First-principles data

crystal; space group; system; functional; remark; result
tetragonal CuZrSiP; P4/nmm; -; r2SCAN; -; "rms displacement at 298 K (Zr, c) 0.058 Å; rms displacement at 298 K (Zr, perpendicular to c) 0.057 Å; rms displacement at 298 K (Cu, c) 0.087 Å; rms displacement at 298 K (Cu, perpendicular to c) 0.081 Å; rms displacement at 298 K (Si, c) 0.067 Å; rms displacement at 298 K (Si, perpendicular to c) 0.067 Å"
hexagonal AuLuGe; P6_3mc; -; r2SCAN+SOC; The undoped crystal's own electrons and holes change the coefficient by 10 μV/K or more up to 10²⁰ per cm³ at 300 K, up to 10²⁰ at 600 K and up to 10²⁰ at 900 K, and the second set's often at heavier doping and lower temperature too. Those values, of which some even have their sign reversed, hang on the overlap, and on giving electrons and holes the same relaxation time. r2SCAN can close a real gap; "undoped carriers of each sign (300 K) 1.8e+20 per cm³; undoped carriers of each sign (600 K) 2.3e+20 per cm³; undoped carriers of each sign (900 K) 3e+20 per cm³"
triclinic Zn2Ba2B6O13; P-1; -; r2SCAN; -; static permittivity 9.0
tetragonal Zn2OSe; I-42d; -; r2SCAN; -; calculated band gap 1.15 eV
rhombohedral WScN3; R3c; -; r2SCAN; -; "electron Frohlich coupling 0.809; electron polaron binding 64 meV; electron polaron mass 0.74 m_e; mean longitudinal polar phonon 79 meV"
tetragonal silica; I-42d; -; r2SCAN; signs depend on the cell's orientation; "piezoelectric strain coefficient (d14) 2.9 pC/N; piezoelectric strain coefficient (d36) 6.4 pC/N"
rhombohedral AgBa3SbO6; R-3c; -; r2SCAN; -; "rms displacement at 298 K (O, c) 0.096 Å; rms displacement at 298 K (O, perpendicular to c) 0.098 Å"
tetragonal NpOCl4; I4/m; -; r2SCAN+rVV10; without LO-TO splitting; top optical phonon 421 cm⁻¹
hexagonal europium hydroxide; -; -; r2SCAN; "Force constants that were fitted to randomly displaced supercells do give a clearly imaginary mode, which these waves may have missed; without LO-TO splitting"; top optical phonon 3796 cm⁻¹
monoclinic lutetium calcium oxyborate; Cm; -; r2SCAN; without LO-TO splitting; top optical phonon 1363 cm⁻¹
monoclinic K2SiO2N2H4; P2_1/c; electrons in the conduction band; HSE06+SOC; -; "Seebeck coefficient at 900 K (doping 1e+18 per cm³) -542 μV/K; Seebeck coefficient at 900 K (doping 1e+19 per cm³) -345 μV/K; Seebeck coefficient at 900 K (doping 1e+20 per cm³) -163 μV/K"
CaAsP; Pm; at 300 K; r2SCAN; -; "frequency below which heat is carried in 100 nm grains (50%) 82 cm-1; frequency below which heat is carried in 100 nm grains (90%) 170 cm-1"